Relaxed structures from a DFT study of S on O's site near the interface of amorphous HfO2 on monolayer MoS2

They can include metastable forms and reference structures, such as a clean host or a free molecule. Learned potentials proposed many of the starting structures, and made any amorphous part.

A periodic cell (H8Hf46Mo16O95S33, charge +2), relaxed in r2SCAN+rVV10:
198
Lattice="12.6898 0 0 0 10.9897 0 0 0 19.6023" pbc="T T T"
S 1.404 1.453 1.547
S 7.719 1.452 1.512
S 10.926 1.461 1.541
S 6.137 4.187 1.535
S 9.339 4.177 1.53
S 12.518 4.183 1.534
S 1.407 6.941 1.525
S 7.726 6.941 1.499
S 10.923 6.924 1.488
S 2.993 9.712 1.533
S 6.139 9.713 1.55
S 9.331 9.716 1.508
S 12.527 9.702 1.492
S 4.55 1.461 1.552
S 2.978 4.193 1.577
S 4.542 6.965 1.56
Mo 10.934 8.768 3.029
Mo 2.975 0.538 3.112
Mo 6.147 0.544 3.1
Mo 9.314 0.543 3.067
Mo 12.503 0.52 3.084
Mo 1.393 3.276 3.123
Mo 4.569 3.283 3.119
Mo 7.738 3.283 3.074
Mo 10.923 3.289 3.1
Mo 2.98 6.032 3.113
Mo 6.154 6.033 3.078
Mo 9.323 6.03 3.052
Mo 12.505 6.026 3.073
Mo 1.403 8.775 3.072
Mo 4.567 8.79 3.105
Mo 7.734 8.774 3.056
S 10.889 1.434 4.641
S 7.737 1.46 4.642
S 6.173 4.211 4.644
S 9.32 4.215 4.634
S 10.901 6.949 4.597
S 1.388 6.952 4.648
S 7.749 6.954 4.616
S 9.339 9.662 4.565
S 12.501 9.662 4.607
S 1.367 1.428 4.653
S 4.566 1.449 4.674
S 2.991 4.204 4.689
S 12.495 4.218 4.658
S 4.586 6.951 4.65
S 2.97 9.686 4.659
S 6.171 9.692 4.654
H 8.855 10.204 6.638
H 11.28 7.421 7.033
O 2.411 1.995 7.249
H 9.114 3.425 7.179
H 6.294 5.383 7.315
O 9.148 10.829 7.311
O 12.071 2.58 7.373
O 11.915 10.64 7.357
Hf 10.729 1.202 7.52
O 6.694 6.257 7.46
O 3.613 6.605 7.49
O 12.13 7.5 7.487
O 5.276 3.845 7.729
O 1.5 4.75 7.668
O 4.263 9.746 7.789
O 9.045 2.821 7.939
O 1.861 9.704 8.078
Hf 3.555 4.729 8.151
Hf 3.037 0.451 8.31
O 5.07 1.062 8.28
O 7.463 9.04 8.257
Hf 1.026 2.83 8.388
O 11.035 4.976 8.473
Hf 12.595 9.271 8.524
Hf 6.516 2.572 8.649
Hf 3.284 8.139 8.609
Hf 0.084 5.825 8.674
Hf 5.923 10.216 8.819
Hf 7.147 7.109 9.128
O 1.354 7.432 9.11
O 7.417 0.699 9.182
Hf 9.019 10.101 9.318
O 10.449 0.718 9.422
O 1.057 1.07 9.368
O 2.975 3.209 9.525
O 7.446 4.292 9.528
O 9.023 6.381 9.459
O 10.604 8.848 9.468
O 5.254 8.037 9.556
Hf 9.568 4.358 9.658
O 3.593 5.626 10.018
O 0.673 4.282 10.087
O 3.238 0.102 10.32
O 5.886 2.524 10.536
O 0.39 9.602 10.536
O 12.131 6.704 10.609
O 8.162 8.558 10.566
O 11.103 3.212 10.654
O 3.117 8.24 10.832
O 5.936 10.416 10.845
O 6.503 6.186 10.956
Hf 9.972 7.384 10.967
O 8.545 2.65 11.057
O 8.769 0.004 11.209
Hf 1.21 0.492 11.249
Hf 1.096 7.843 11.172
Hf 10.303 1.532 11.299
Hf 2.767 4.042 11.313
Hf 4.626 6.774 11.316
O 10.209 5.37 11.428
Hf 7.076 1.091 11.459
Hf 6.802 4.169 11.51
Hf 12.123 4.747 11.719
Hf 4.093 10.082 11.805
O 1.504 5.616 11.979
O 1.884 2.288 12.107
O 4.775 4.494 12.14
O 12.15 0.906 12.212
O 5.423 8.48 12.49
Hf 7.541 9.022 12.476
O 2.164 10.192 12.519
S 10.14 9.609 12.581
O 8.596 7.269 12.666
O 11.057 8.181 12.72
O 4.593 0.492 13.031
O 8.141 4.621 13.018
O 6.755 2.444 13.062
O 3.616 6.749 13.128
O 1.117 7.96 13.146
O 7.207 10.861 13.236
O 9.784 1.639 13.29
O 12.322 3.53 13.388
O 2.759 4.111 13.651
O 12.244 6.009 13.675
Hf 1.773 6.096 14.011
Hf 1.375 2.638 14.144
O 5.976 5.916 14.131
Hf 11.303 0.566 14.169
Hf 8.488 2.99 14.258
Hf 4.629 4.429 14.427
Hf 8.05 6.285 14.351
Hf 4.967 7.677 14.426
Hf 1.628 9.567 14.4
Hf 5.901 0.827 14.468
O 7.067 8.289 14.506
Hf 11.684 7.775 14.614
O 12.271 9.781 14.56
O 1.738 0.602 14.675
O 3.499 9.029 14.902
O 4.747 2.467 15.097
O 10.022 6.151 15.052
Hf 11.537 4.668 15.2
O 12.475 1.822 15.39
O 0.944 4.581 15.355
O 3.458 5.912 15.438
O 1.075 7.628 15.402
O 7.5 1.763 15.537
O 10.16 3.189 15.468
O 7.805 4.508 15.487
O 5.624 10.257 15.706
O 10.213 0.479 15.774
O 10.135 8.654 15.837
O 2.271 2.62 16.129
O 11.928 6.522 16.429
O 5.269 4.493 16.536
O 7.906 6.923 16.497
O 5.191 7.717 16.451
Hf 7.026 8.856 16.621
O 1.643 9.701 16.683
Hf 1.296 0.753 16.764
Hf 3.877 9.54 16.904
Hf 11.209 2.062 17.097
Hf 4.245 2.483 17.091
Hf 10.089 7.055 17.138
O 8.097 10.465 17.059
O 11.815 4.06 17.176
O 3.333 0.551 17.323
Hf 1.23 3.992 17.326
Hf 7.213 5.018 17.311
Hf 10.292 10.151 17.331
O 12.084 0.127 17.42
Hf 0.841 7.767 17.39
Hf 7.731 1.488 17.498
Hf 3.827 6.023 17.451
O 1.617 5.939 17.833
O 3.02 7.93 17.843
O 5.79 1.549 17.896
O 0.549 2.217 18.045
O 3.26 4.034 18.034
O 11.647 8.431 17.974
O 7.85 3.378 18.085
O 9.732 1.193 18.181
O 9.145 5.596 18.249
O 8.997 8.514 18.247
O 5.622 9.423 18.177
O 5.68 5.986 18.512
H 5.812 10.264 18.618
H 9.489 4.842 18.744
H 5.851 6.636 19.205
H 8.926 8.414 19.205

A periodic cell (H8Hf46Mo16O95S33, charge +3, net moment 1 μB), relaxed in r2SCAN+rVV10:
198
Lattice="12.6898 0 0 0 10.9897 0 0 0 19.6023" pbc="T T T"
S 1.441 1.453 1.538
S 4.583 1.461 1.547
S 7.749 1.452 1.499
S 10.961 1.461 1.526
S 6.169 4.186 1.529
S 9.373 4.177 1.516
S 12.555 4.183 1.524
S 1.443 6.939 1.518
S 7.758 6.94 1.49
S 10.958 6.921 1.476
S 3.028 9.712 1.526
S 6.172 9.714 1.543
S 9.365 9.711 1.491
S 12.564 9.699 1.479
S 3.013 4.193 1.573
S 4.574 6.966 1.557
Mo 9.347 0.541 3.049
Mo 9.356 6.029 3.041
Mo 7.769 8.773 3.045
Mo 10.968 8.767 3.014
Mo 3.009 0.537 3.106
Mo 6.181 0.544 3.092
Mo 12.538 0.518 3.07
Mo 1.427 3.275 3.115
Mo 4.603 3.282 3.114
Mo 7.772 3.282 3.063
Mo 10.957 3.289 3.086
Mo 3.014 6.031 3.109
Mo 6.188 6.032 3.072
Mo 12.539 6.025 3.063
Mo 1.438 8.774 3.063
Mo 4.601 8.79 3.099
S 1.398 1.427 4.642
S 10.921 1.432 4.623
S 7.774 1.459 4.628
S 6.209 4.209 4.637
S 9.355 4.213 4.622
S 12.526 4.216 4.647
S 1.42 6.952 4.641
S 4.62 6.952 4.644
S 7.784 6.953 4.607
S 10.934 6.95 4.584
S 6.207 9.692 4.646
S 9.375 9.663 4.551
S 12.534 9.661 4.594
S 4.6 1.447 4.668
S 3.024 4.203 4.686
S 3.003 9.685 4.652
H 8.863 10.178 6.628
H 11.319 7.404 6.982
H 9.023 3.395 7.164
O 2.426 1.979 7.258
H 6.296 5.351 7.316
O 9.143 10.8 7.311
O 12.067 2.57 7.375
O 11.917 10.62 7.354
Hf 10.734 1.178 7.479
O 6.686 6.227 7.474
O 3.616 6.579 7.485
O 12.135 7.484 7.496
O 1.494 4.734 7.673
O 5.294 3.814 7.756
O 4.288 9.726 7.815
O 8.978 2.809 7.941
Hf 3.56 4.703 8.134
O 1.884 9.695 8.081
Hf 3.069 0.439 8.315
O 5.115 1.028 8.3
O 7.489 8.997 8.3
Hf 1.026 2.808 8.379
O 11.048 4.963 8.498
Hf 12.619 9.255 8.518
Hf 3.291 8.116 8.601
Hf 6.546 2.549 8.655
Hf 0.095 5.815 8.675
Hf 5.95 10.171 8.851
Hf 7.144 7.07 9.133
O 1.342 7.425 9.124
O 7.452 0.648 9.245
Hf 9.068 10.081 9.318
O 10.461 0.738 9.389
O 1.061 1.058 9.377
O 2.983 3.189 9.522
O 9.031 6.368 9.452
O 10.645 8.843 9.537
O 7.434 4.303 9.554
O 5.265 8.008 9.564
Hf 9.564 4.322 9.652
O 3.568 5.617 10.002
O 0.709 4.289 10.106
O 3.25 0.109 10.334
O 0.42 9.593 10.517
O 5.932 2.471 10.551
O 11.148 3.214 10.629
O 8.236 8.57 10.619
O 12.112 6.726 10.675
O 3.132 8.235 10.807
O 5.99 10.346 10.897
O 8.585 2.628 11.021
O 6.5 6.196 10.99
Hf 9.967 7.316 10.963
Hf 1.216 0.468 11.244
Hf 1.135 7.855 11.184
O 8.927 10.953 11.229
Hf 10.36 1.538 11.283
Hf 2.723 4.031 11.287
Hf 4.601 6.735 11.319
Hf 7.176 1.056 11.442
O 10.186 5.33 11.429
Hf 6.779 4.149 11.519
Hf 12.118 4.748 11.721
Hf 4.092 10.075 11.812
O 1.48 5.635 11.989
O 1.842 2.279 12.111
O 4.747 4.496 12.117
O 12.098 0.756 12.19
O 5.341 8.443 12.509
Hf 7.381 8.946 12.455
O 2.152 10.116 12.502
O 8.581 7.256 12.661
O 10.812 8.523 12.714
O 6.782 2.401 13.044
O 8.12 4.605 13.014
O 4.548 0.459 13.07
O 3.51 6.804 13.107
O 0.853 7.996 13.154
S 9.803 9.704 13.18
O 7.209 10.822 13.206
O 9.834 1.716 13.285
O 12.312 3.499 13.386
O 2.752 4.127 13.648
O 12.16 5.997 13.631
Hf 1.744 6.097 14.007
O 5.928 5.908 14.078
Hf 11.365 0.685 14.214
Hf 1.381 2.671 14.159
Hf 8.483 2.993 14.27
Hf 8.01 6.278 14.345
Hf 4.622 4.413 14.439
Hf 1.589 9.584 14.395
Hf 5.904 0.82 14.454
Hf 4.888 7.646 14.458
O 6.994 8.261 14.495
O 1.65 0.624 14.646
Hf 11.708 7.784 14.555
O 12.242 9.825 14.596
O 3.473 9.062 14.908
O 9.987 6.148 15.04
O 4.75 2.454 15.093
Hf 11.508 4.676 15.209
O 0.927 4.608 15.34
O 3.462 5.946 15.414
O 1.097 7.639 15.38
O 7.492 1.757 15.533
O 12.483 1.923 15.464
O 10.138 3.209 15.505
O 7.755 4.511 15.474
O 5.615 10.269 15.712
O 10.221 0.527 15.774
O 10.124 8.674 15.791
O 2.27 2.642 16.129
O 11.919 6.576 16.358
O 5.246 4.501 16.523
O 7.882 6.928 16.476
O 5.157 7.714 16.464
Hf 7.002 8.864 16.622
O 1.618 9.729 16.673
Hf 1.275 0.786 16.781
Hf 3.859 9.569 16.908
O 8.092 10.472 17.006
Hf 4.241 2.503 17.097
Hf 10.068 7.078 17.094
Hf 11.192 2.102 17.155
O 11.802 4.115 17.195
O 3.314 0.573 17.32
Hf 1.221 4.019 17.328
Hf 7.209 5.023 17.315
Hf 10.282 10.172 17.309
O 12.073 0.167 17.434
Hf 0.828 7.801 17.373
Hf 7.715 1.484 17.501
Hf 3.814 6.054 17.451
O 1.596 5.97 17.805
O 2.992 7.96 17.84
O 5.778 1.575 17.904
O 11.619 8.452 17.937
O 3.244 4.065 18.025
O 0.542 2.254 18.07
O 7.873 3.379 18.053
O 9.711 1.176 18.191
O 9.135 5.624 18.226
O 8.971 8.533 18.207
O 5.61 9.416 18.175
O 5.667 5.975 18.502
H 5.804 10.219 18.679
H 9.494 4.897 18.752
H 5.833 6.574 19.242
H 8.913 8.415 19.165

A periodic cell (H8Hf46Mo16O95S33, charge +3, net moment 1 μB), relaxed in r2SCAN+rVV10:
198
Lattice="12.6898 0 0 0 10.9897 0 0 0 19.6023" pbc="T T T"
S 7.693 1.455 1.45
S 1.422 1.43 1.538
S 4.556 1.45 1.541
S 9.36 4.15 1.518
S 12.53 4.144 1.53
S 6.147 4.175 1.522
S 1.425 6.909 1.516
S 7.754 6.926 1.481
S 10.948 6.879 1.465
S 4.556 6.954 1.547
S 3.017 9.697 1.522
S 6.168 9.709 1.541
S 9.378 9.701 1.499
S 12.567 9.667 1.48
S 10.935 1.415 1.556
S 2.988 4.171 1.571
Mo 9.342 6.005 3.039
Mo 11 8.704 3.013
Mo 7.763 8.757 3.035
Mo 2.991 0.524 3.104
Mo 6.163 0.548 3.084
Mo 12.552 0.469 3.075
Mo 9.228 0.58 3.051
Mo 1.409 3.249 3.12
Mo 4.581 3.269 3.108
Mo 7.741 3.26 3.057
Mo 10.934 3.259 3.098
Mo 3 6.01 3.101
Mo 6.174 6.022 3.059
Mo 12.519 5.99 3.064
Mo 1.436 8.744 3.062
Mo 4.593 8.78 3.087
S 9.379 9.66 4.524
S 1.386 1.403 4.648
S 10.891 1.389 4.64
S 6.186 4.204 4.627
S 9.328 4.188 4.622
S 1.411 6.92 4.635
S 4.609 6.941 4.627
S 7.771 6.943 4.596
S 10.921 6.911 4.593
S 12.539 9.626 4.597
S 3.002 9.666 4.647
S 6.202 9.681 4.63
S 4.58 1.435 4.663
S 7.711 1.472 4.668
S 3.012 4.188 4.685
S 12.506 4.185 4.652
H 8.966 10.169 6.553
H 11.476 7.407 6.829
H 8.917 3.341 7.122
O 2.498 1.971 7.276
H 6.333 5.294 7.277
O 9.174 10.743 7.311
Hf 10.744 1.186 7.447
O 12.227 7.491 7.438
O 11.952 10.661 7.396
O 12.053 2.596 7.479
O 6.692 6.165 7.506
O 3.663 6.566 7.489
O 1.539 4.727 7.666
O 5.357 3.772 7.824
O 4.346 9.716 7.844
O 8.904 2.806 7.938
Hf 3.604 4.692 8.119
O 1.94 9.703 8.082
Hf 3.144 0.429 8.321
O 5.248 0.982 8.342
O 7.534 8.937 8.303
Hf 1.08 2.8 8.374
O 11.055 5.025 8.463
Hf 12.674 9.251 8.487
Hf 0.135 5.824 8.631
Hf 3.323 8.105 8.597
Hf 6.62 2.527 8.669
Hf 6.009 10.101 8.898
Hf 7.148 7.032 9.136
O 1.367 7.422 9.124
Hf 9.136 10.015 9.266
O 7.576 0.526 9.424
O 10.391 0.75 9.399
O 1.103 1.064 9.38
O 9.04 6.391 9.443
O 3.019 3.195 9.525
O 10.692 8.792 9.48
O 7.473 4.285 9.634
Hf 9.598 4.364 9.609
O 5.297 8.003 9.573
O 3.583 5.628 9.986
O 0.748 4.312 10.094
O 3.289 0.121 10.344
O 0.447 9.608 10.486
O 5.98 2.421 10.584
O 11.196 3.281 10.562
O 12.12 6.75 10.67
O 8.257 8.615 10.656
O 3.154 8.243 10.792
O 6.003 10.307 10.942
O 8.63 2.473 11.015
O 6.513 6.21 11.029
Hf 9.993 7.321 10.959
Hf 1.258 0.475 11.24
Hf 1.156 7.88 11.179
Hf 10.482 1.624 11.26
Hf 2.714 4.045 11.275
Hf 4.596 6.726 11.331
O 10.183 5.335 11.403
Hf 7.184 1.045 11.47
O 9.391 10.715 11.515
Hf 6.763 4.149 11.561
Hf 12.14 4.803 11.703
Hf 4.1 10.075 11.833
O 1.472 5.664 11.983
O 1.868 2.291 12.103
O 4.738 4.497 12.098
O 12.151 0.772 12.187
O 5.302 8.428 12.528
O 10.777 8.726 12.534
Hf 7.328 8.88 12.492
O 2.156 10.099 12.501
O 8.627 7.269 12.699
S 9.741 9.891 12.905
O 8.132 4.591 13.01
O 4.573 0.462 13.08
O 6.792 2.395 13.058
O 3.468 6.823 13.095
O 0.789 8.022 13.132
O 7.24 10.804 13.189
O 9.909 1.803 13.261
O 12.326 3.532 13.341
O 2.744 4.153 13.642
O 12.102 6.024 13.596
O 5.899 5.908 14.039
Hf 1.716 6.124 14.003
Hf 1.367 2.708 14.144
Hf 11.405 0.73 14.218
Hf 8.492 2.989 14.298
Hf 7.988 6.271 14.356
Hf 1.546 9.588 14.392
Hf 5.917 0.823 14.478
Hf 4.608 4.417 14.457
Hf 4.838 7.638 14.475
Hf 11.629 7.818 14.504
O 6.962 8.245 14.501
O 1.531 0.64 14.613
O 12.178 9.826 14.559
O 3.446 9.088 14.902
O 9.95 6.131 15.038
O 4.742 2.446 15.088
Hf 11.49 4.7 15.205
O 0.908 4.645 15.323
O 3.446 5.978 15.403
O 1.066 7.665 15.353
O 12.449 2.024 15.461
O 10.111 3.248 15.536
O 7.702 4.508 15.464
O 7.489 1.759 15.553
O 10.192 0.554 15.71
O 10.055 8.678 15.705
O 5.599 10.268 15.72
O 2.246 2.664 16.105
O 11.883 6.624 16.306
O 5.211 4.513 16.507
O 7.856 6.922 16.468
O 5.128 7.71 16.462
O 1.582 9.759 16.643
Hf 6.986 8.861 16.651
Hf 1.246 0.822 16.769
Hf 3.84 9.599 16.912
O 8.066 10.491 16.955
Hf 4.211 2.531 17.095
Hf 10.035 7.107 17.075
Hf 11.165 2.145 17.162
O 11.785 4.167 17.194
Hf 10.243 10.202 17.246
O 3.282 0.594 17.297
Hf 1.196 4.05 17.321
Hf 7.198 5.023 17.326
Hf 0.79 7.837 17.347
O 12.046 0.202 17.363
Hf 7.677 1.478 17.545
Hf 3.789 6.089 17.455
O 1.558 6.007 17.768
O 2.953 7.992 17.816
O 5.739 1.623 17.897
O 11.564 8.496 17.872
O 7.889 3.377 18.026
O 3.208 4.101 18.007
O 0.513 2.281 18.055
O 9.695 1.16 18.156
O 9.122 5.639 18.203
O 8.92 8.561 18.165
O 5.589 9.378 18.172
O 5.647 5.965 18.488
H 9.486 4.965 18.795
H 5.785 9.965 18.919
H 8.91 8.548 19.137
H 5.787 6.457 19.311

A periodic cell (H8Hf46Mo16O95S33, charge +1, net moment 1 μB), relaxed in r2SCAN+rVV10:
198
Lattice="12.6898 0 0 0 10.9897 0 0 0 19.6023" pbc="T T T"
S 1.421 1.483 1.539
S 4.566 1.494 1.543
S 7.734 1.481 1.501
S 10.944 1.488 1.539
S 6.155 4.212 1.53
S 9.359 4.2 1.526
S 12.535 4.205 1.527
S 10.941 6.944 1.477
S 1.423 6.969 1.51
S 4.559 6.995 1.546
S 7.745 6.965 1.488
S 3.01 9.744 1.519
S 9.352 9.741 1.494
S 12.547 9.73 1.477
S 6.156 9.752 1.541
S 2.995 4.221 1.568
Mo 9.339 6.053 3.041
Mo 7.744 8.799 3.037
Mo 10.96 8.79 3.01
Mo 12.524 0.54 3.071
Mo 2.991 0.569 3.098
Mo 6.161 0.577 3.088
Mo 9.322 0.571 3.054
Mo 1.413 3.304 3.113
Mo 4.583 3.313 3.108
Mo 7.755 3.31 3.064
Mo 10.937 3.316 3.094
Mo 2.998 6.06 3.097
Mo 6.168 6.061 3.063
Mo 12.523 6.05 3.058
Mo 1.42 8.804 3.054
Mo 4.584 8.822 3.086
S 9.358 9.683 4.54
S 1.384 1.455 4.635
S 7.752 1.488 4.629
S 10.903 1.455 4.633
S 6.189 4.242 4.628
S 9.336 4.241 4.624
S 12.514 4.245 4.644
S 1.408 6.981 4.627
S 4.602 6.984 4.628
S 7.764 6.982 4.595
S 10.92 6.976 4.578
S 2.988 9.715 4.638
S 6.187 9.722 4.634
S 12.522 9.685 4.587
S 4.581 1.479 4.659
S 3.009 4.237 4.677
H 8.901 10.184 6.603
H 11.381 7.412 6.913
H 9.087 3.406 7.162
O 2.424 1.985 7.261
H 6.305 5.373 7.277
O 9.155 10.798 7.304
O 12.07 2.574 7.4
O 11.925 10.636 7.368
Hf 10.729 1.192 7.486
O 6.698 6.238 7.471
O 3.628 6.583 7.498
O 12.167 7.488 7.475
O 5.287 3.821 7.735
O 1.507 4.733 7.675
O 4.272 9.727 7.796
O 9.03 2.811 7.931
Hf 3.563 4.705 8.14
O 1.871 9.685 8.088
Hf 3.048 0.434 8.308
O 5.081 1.043 8.284
O 7.469 9.017 8.262
Hf 1.034 2.813 8.394
O 11.044 4.963 8.479
Hf 12.603 9.257 8.517
Hf 6.534 2.556 8.642
Hf 3.294 8.118 8.61
Hf 0.092 5.813 8.665
Hf 5.933 10.198 8.816
Hf 7.155 7.091 9.128
O 1.367 7.408 9.12
O 7.429 0.677 9.181
Hf 9.03 10.085 9.305
O 10.439 0.718 9.401
O 1.069 1.051 9.372
O 2.986 3.193 9.53
O 7.454 4.277 9.532
O 9.03 6.364 9.463
O 10.616 8.834 9.468
O 5.261 8.015 9.561
Hf 9.575 4.34 9.656
O 3.601 5.606 10.017
O 0.685 4.267 10.092
O 3.249 0.087 10.321
O 5.902 2.502 10.533
O 0.398 9.585 10.535
O 12.136 6.689 10.607
O 8.173 8.542 10.568
O 11.113 3.199 10.655
O 3.126 8.224 10.835
O 5.945 10.399 10.843
O 6.511 6.167 10.961
Hf 9.981 7.369 10.966
O 8.556 2.63 11.051
Hf 1.221 0.473 11.249
Hf 1.102 7.826 11.172
O 8.784 10.973 11.206
Hf 10.315 1.512 11.286
Hf 2.77 4.029 11.31
Hf 4.634 6.753 11.313
O 10.215 5.354 11.429
Hf 7.091 1.07 11.455
Hf 6.809 4.148 11.51
Hf 12.129 4.735 11.717
Hf 4.102 10.061 11.802
O 1.508 5.604 11.981
O 1.893 2.271 12.108
O 4.782 4.471 12.138
O 12.157 0.888 12.204
O 5.433 8.462 12.487
Hf 7.55 9 12.477
O 2.174 10.174 12.521
S 10.149 9.589 12.577
O 8.606 7.248 12.667
O 11.067 8.159 12.724
O 4.6 0.461 13.041
O 8.15 4.597 13.018
O 6.766 2.418 13.061
O 3.626 6.728 13.125
O 1.138 7.943 13.147
O 7.216 10.84 13.236
O 9.792 1.622 13.282
O 12.331 3.517 13.384
O 2.762 4.097 13.649
O 12.252 5.996 13.678
Hf 1.779 6.081 14.013
Hf 1.38 2.623 14.144
O 5.984 5.896 14.122
Hf 11.309 0.551 14.166
Hf 8.494 2.967 14.262
Hf 4.634 4.413 14.425
Hf 8.057 6.263 14.352
Hf 4.974 7.659 14.424
Hf 1.637 9.549 14.404
Hf 5.911 0.804 14.473
O 7.074 8.267 14.506
Hf 11.686 7.76 14.623
O 12.278 9.763 14.555
O 1.741 0.586 14.672
O 3.509 9.014 14.906
O 4.753 2.448 15.086
O 10.028 6.129 15.052
Hf 11.543 4.652 15.201
O 12.478 1.808 15.385
O 0.95 4.567 15.355
O 3.463 5.898 15.435
O 1.077 7.614 15.406
O 7.508 1.739 15.543
O 10.169 3.169 15.462
O 7.808 4.487 15.484
O 5.634 10.238 15.717
O 10.22 0.454 15.766
O 10.134 8.631 15.835
O 2.272 2.605 16.125
O 11.932 6.504 16.433
O 5.2 7.69 16.439
O 5.274 4.475 16.523
O 7.916 6.896 16.492
Hf 7.04 8.825 16.632
O 1.652 9.686 16.682
Hf 1.302 0.737 16.762
Hf 3.893 9.528 16.91
O 8.103 10.444 17.048
Hf 11.213 2.043 17.097
Hf 4.249 2.473 17.084
Hf 10.094 7.037 17.147
O 11.819 4.043 17.171
O 3.34 0.536 17.313
Hf 1.234 3.978 17.328
Hf 7.224 4.993 17.315
Hf 10.295 10.135 17.334
O 12.091 0.11 17.409
Hf 0.849 7.754 17.398
Hf 7.727 1.459 17.512
Hf 3.836 6.01 17.451
O 1.622 5.926 17.825
O 3.026 7.915 17.832
O 5.788 1.553 17.886
O 0.55 2.2 18.036
O 3.263 4.023 18.022
O 11.648 8.421 17.963
O 7.874 3.351 18.067
O 9.739 1.163 18.171
O 9.147 5.578 18.247
O 8.993 8.496 18.242
O 5.636 9.343 18.179
O 5.687 5.957 18.499
H 9.479 4.863 18.807
H 5.837 10.066 18.79
H 8.914 8.415 19.203
H 5.837 6.531 19.264
